First-principles data

| formula | symmetry | case | functional | result |
|---|---|---|---|---|
| Mg2MnWN4 | P6_3/mmc, no. 194 | - | DFT (r2SCAN) | average volume per atom 9 Å^3/atom |
| Y2TiS5 | Pnma, no. 62 | non-spin-polarized | r²SCAN+rVV10 | theoretical density 4.19 g/cm^3; cohesive energy 5.69 eV/atom |
| TlCuFe2Se2S2 | I-4m2, no. 119 | - | DFT (r2SCAN) | average volume per atom 22 Å^3/atom |
| Ca2NiAg | C2/m, no. 12 | - | DFT (r2SCAN) | E_f -0.2 eV/atom |